formula & space group & system & measured & functional & remark & result \\
\hline
Zr$_{2}$GaC & P6$_{3}$/mmc & (11$\bar{2}$0)-oriented surface, 8.2 Å film & - & r2SCAN & - & N(E) within ~0.2 eV of E$_{F}$ 0.656 states/eV per atom \\
L21 TiPd$_{2}$Al & - & - & - & r2SCAN & - & a 6.211 Å; ρ 7.976 g/cm^3; average nearest-neighbor distance ⟨d$_{NN}$⟩ 2.689 Å; minimum nearest-neighbour distance 2.689 Å \\
Se$_{2}$S & P2$_{1}$ & As on the Se site (site 2 of 2), 1 in 24 & - & GW (G₀W₀@r2SCAN) & - & theoretical HOMO-LUMO energy gap ΔE$_{HL}$ 1.219 eV \\
Mg$_{4}$Pd$_{5}$Bi & P4/mmm & - & - & MACE-MPA-0 (machine-learned potential) & - & G$_{Hill}$ 28.04 GPa; Young's modulus (Voigt–Reuss–Hill average) 76.17 GPa; C$_{11}$ 105.6 GPa; C$_{12}$ 82.61 GPa; C$_{13}$ 75.78 GPa; C$_{33}$ 127.2 GPa \\
B-Nb$_{2}$O$_{5}$ & C2/c & - & Nb2O5 (phase not stated): band gap 3.4 eV (n-type) & BEEF-vdW & - & theoretical largest spacing between adjacent energy levels near the Fermi level 2.660 eV; theoretical HOMO-LUMO energy gap ΔE$_{HL}$ 2.660 eV \\
Ti$_{2}$Pd$_{2}$Ag & - & thin (100)-oriented layer, about 15 Å thick (on the ordered crystal's own axes) & - & PBEsol & - & a 2.888 Å; unit-cell edge length b 7.424 Å; average nearest-neighbor distance ⟨d$_{NN}$⟩ 2.636 Å; vertical distance between the top and bottom atoms 13.30 Å \\
Pb4SnS3Se2 & Imm2 & (100) surface, 8.4 Å film & - & r2SCAN & - & E$_{surf}$ 0.23 J/m2 \\
Pt$_{3}$O$_{4}$ & Pm$\bar{3}$n & (111)-oriented surface, 8.1 Å film & - & HSE06 & doubtful: it includes the strain energy of another functional's geometry & E$_{surf}$ 1.85 J/m2 \\
SrLaRh$_{2}$N$_{2}$ & P$\bar{4}$m2 & neutral Sr vacancy defect, 24-atom cell & - & vdW-DF-cx & doubtful & N(E) within ~0.4 eV of E$_{F}$ 0.422 states/eV per atom \\
MoNiB$_{2}$ & Pnma & (001)-oriented surface, 13.4 Å film & - & r2SCAN & - & average nearest-neighbor distance ⟨d$_{NN}$⟩ 1.979 Å; height difference between the highest and lowest nuclei in the film 12.40 Å; minimum nearest-neighbour distance 1.773 Å \\
Sr$_{2}$TiPtO$_{6}$ & I4/m & - & - & HISS & doubtful & conduction-band effective mass 0.40 m0 \\
Heusler MnCo$_{2}$Ge & - & - & ordered moment 3.6 μB (L21, for Mn) & r2SCAN & - & N(E) within ~0.4 eV of E$_{F}$ 0.385 states/eV per atom; spin polarization ratio near the Fermi energy 56.75 %; max. atomic spin moment m$_{s}$ 3.242 μB \\
RhPdZnAl & P4mm & (110)-oriented surface, 4.3 Å film & - & LDA & doubtful: it includes the strain energy of another functional's geometry & E$_{surf}$ 1.94 J/m2 \\
InVO$_{4}$-V & - & Sc on the vanadium site, 1 in 4 & - & PBEsol & - & substitutional energy 1.78 eV \\
Mo$_{3}$Ir & Pm$\bar{3}$n & Ta on the Mo site, 16.7% Ta & - & LDA & - & N(E) within ~0.4 eV of E$_{F}$ 1.066 states/eV per atom \\
La$_{2}$Au$_{3}$ZnGa$_{4}$ & P$\bar{4}$m2 & neutral La vacancy defect, 30-atom cell & - & r2SCAN & - & mean outward relaxation of the nearest neighbours around the defect -0.015 Å; maximum host-atom displacement 0.061 Å \\